{"compound": "intermetallic AuCd3", "space_group": "P63cm, no. 185", "method": "r2SCAN meta-GGA", "formation energy per atom [eV per atom]": -0.17}